{"formula": "CH3CHOH adsorbed on Ru(0001) precovered with 1.9 chd per nm²", "case": "1.59 nm² cell, chd: 1,3-cyclohexadiene", "xc": "rev-vdW-DF2", "d(C_ads–Ru_surf), shortest [Å]": 2.14, "d(O_ads–Ru_surf), shortest [Å]": 2.24, "d_max(C-H) within the adsorbate [Å]": 1.11, "C–C bond length in the adsorbate [Å]": 1.52, "C-O bond length of the adsorbed species [Å]": 1.49, "O-H bond length of the adsorbed species [Å]": 0.99}